With r²SCAN, we obtain for a free-standing [110] nanowire (d = 1.28 nm) of cubic W (wolfram) (Im-3m) (36 atoms per repeat) (remark: not checked against measurements; magnetic here, unlike the bulk, perhaps spuriously) an excess energy with respect to bulk at 0 K of 1.229 eV per atom and an energy relative to bulk, normalised to the nominal surface area (T = 0 K) of 3.94 J/m2.
Calculations on solid Cd(Me)2 (molecular crystal, space group P21/c, 4 formula units per primitive cell) with rev-vdW-DF2 (remark: this method missed its lab check on differences between like compounds; probably too high, as the crystal has no thermal expansion or disorder) yield a ΔS_subl (T = 298 K, P = 1 bar) of 151 J/(mol K).
With PBEsol on rescaled r2SCAN geometries, we obtain for F at a vacancy trap site in cubic Ag (elemental silver) (Fm-3m) (F next to 12 Ag, including the vacancy's formation, F taken from HF with release of H2) (remark: not checked against measurements; it has a very soft mode at the vacancy, so its vibrations are rough) a zero-point-corrected dissolution energy (zero-point term from r²SCAN) of 1.42 eV.
Calculations on the etch step (*O)2Si(OH)2 + H2O(g) + H2O(g) → (*O)Si(OH)3 + *OH + H2O(g) (H2O breaking the Si-O back bond, with a second H2O as the proton's relay; once the site has reacted with 1 H2O) on amorphous SiO2 slab terminated with OH at an areal density of 4.1 nm⁻² (at the Si that starts bonded to O at 1.62, O at 1.63, O at 1.63 and O at 1.64 Å, whose 1.63 Å bond breaks, 1.45 nm² cell) with r2SCAN+rVV10 (remark: this method missed its lab check on barriers; a higher saddle may lie on the way; one patch of a glass that a learned potential made; one site of one small amorphous model; the surface is metastable, as it has a lower form) yield an intrinsic activation barrier (referenced to the adsorbed reactants) of 1.17 eV, a saddle-point energy relative to the separated-reactant asymptote of -0.25 eV and a backward barrier from the surface-bound products of 0.77 eV.
Calculations on a Ga atom (bonded to 4 O at 1.79 to 1.88 Å) in am-Ga2O3 (defect-free, quenched sample 2) with LAK on r2SCAN geometries (remark: such values missed their lab check; a learned potential made the glass) yield a ⁷¹Ga QCC (C_Q) of 37.1 MHz.
With ωB97M-V//ωB97X-D3(BJ), we obtain for electron attachment to an isolated Si2H5Cl molecule with dissociation into neutral SiH2Cl and the SiH3⁻ anion (parent molecule: chlorodisilane) (remark: not checked against measurements) a 0 K thermochemical threshold energy of 1.83 eV.
Calculations on wurtzite AlN with Ca on 4.17% of the cation sites and Sn on 4.17% of the cation sites (stress-free, one quasi-random Al44Ca2Sn2N48 cell, single domain) with r²SCAN (remark: not checked against measurements) yield an e33 of 1.50 C m⁻², an e31 of -0.58 C m⁻², an e15 of -0.33 C m⁻² and an e31,f of -1.05 C m⁻².
Calculations on a freestanding HfO2 membrane with (011) faces and 8 cation layers, derived from the monoclinic P21/c polymorph (with 3 H2O taken up on each face per 37 Å² cell) with one-shot HSE06 on r2SCAN+rVV10 orbitals and geometries (remark: not checked against measurements; sensitive to the arrangement of H) yield an ionisation energy minus that of the adsorbate-free film (taken from the bulk valence band edge, mean of both sides) of -0.47 eV.